Calculated properties

According to r²SCAN, a neutral Li interstitial in MnMoO4 in P2/c (24-atom cell) (remark: not the ground state) has a total magnetization of the cell of 11.01 Bohr magnetons and a highest spin moment of any atom of 2.472 Bohr magnetons.

At the optB86b-vdW level, AgCu$_3$Co$_4$ in P$\bar{6}$m2, hexagonal (remark: doubtful: it includes the strain energy of another functional's geometry) shows a ΔH$_{mix}$ relative to CoAg (P$\bar{6}$m2) and CoCu (P$\bar{6}$m2) of 24.09 meV atom⁻¹.

At the PBE level, the (11$\bar{2}$0) face of molybdenum monophosphide (MoP) in P$\bar{6}$m2, hexagonal (14.6 Å film) shows a surface energy per unit area of 2.40 J/m^2.

At the PBE+D3(BJ) level, Ga$_3$In$_3$Se$_4$Te$_2$ in Cm, monoclinic shows a ΔE$_f$ of -0.43 eV per atom.

In experiments on W (Im-3m), the mean surface energy is 2.9 J/m² (crystal-vapour). According to PBE, the (311) face of wolfram (W) in Im$\bar{3}$m, cubic (6.7 Å film) has a surface energy per unit area of 3.83 J/m^2.

According to HSE06, a 2D slab of CrVBr$_3$Cl$_3$ (remark: doubtful: it includes the strain energy of another functional's geometry) has a mixing enthalpy ΔH$_{mix}$ with respect to VCrCl$_6$ and VCrBr$_6$ in the same 2D structure of -62.79 meV atom⁻¹.

At the PBE level, a neutral Ge-site vacancy (V$_{\mathrm{Ge}}$) (next to 6 Pd and 3 Ti) in PdTiGe in P31m, trigonal (27-atom cell, from the pure elements) (remark: doubtful: it includes the strain energy of another functional's geometry) shows a formation energy E$_f$ of 0.74 eV.

According to r2SCAN+rVV10, Ti$_5$TaC$_4$Si$_2$ in P3m1, trigonal (remark: doubtful: it includes the strain energy of another functional's geometry) has a ΔE$_f$ of -0.92 eV per atom.